Cd₄Se₃S [#121] by HSE06 => calculated least direct gap 1.61 eV